Calculated properties

LDA on r2SCAN+rVV10 geometries gives bulk antipolar orthorhombic (Pbca) HfO2 (remark: not checked against measurements) an energy with respect to the bulk monoclinic (P21/c) phase of 28.9 meV per cation.